4H-SiC (#186), substitutional Re impurity at the C site, 4H polytype, quasi-cubic (k) C site, charge +3, Re relaxed off the site | DFT-r2SCAN | closest Re···C contact distance among C atoms adjacent to Re or to its site before relaxation 2.26 angstrom | Re–C stretching force constant for the nearest C among the neighbors of Re and of its initial site 7.9 eV/Å² | interatomic distance from Re to each of its 2 nearest Si among the neighbours of Re and of its original site 2.29 angstrom | k_stretch(Re–Si) for the 2 nearest Si neighbouring Re or its starting site 14.6 eV/Å² | Re–Si distance for the 3rd nearest Si atom among the neighbors of Re and of its initial site 2.33 angstrom | Re–Si stretching force constant for the 3rd nearest Si among the neighbors of Re and of its initial site 12.9 eV/Å²